[PBE] HfN on nitride planes Al·Al·Al·Al·Al·Al·Al·Al·Al·Al on GaN at −2% strain (remark: planes in order from the GaN): min. buckling of a nitride atomic layer = 0.60 Å, 2DEG depth = 11.1 Å, subband spacing = 0.336 eV
[PBEsol] TiN on nitride planes Al·Al·Al·Al·Al·Al·Al·Al·Al on GaN at −2.4% strain, In in channel plane 3 (remark: planes in order from the GaN): min. buckling of a nitride atomic layer = 0.60 Å, 2DEG depth = 5.76 Å